DFT results

1. Au3Ag8 in C2/m, (100) surface, 8.7 Å film: hybrid DFT (HSE06) work function Φ 4.14 eV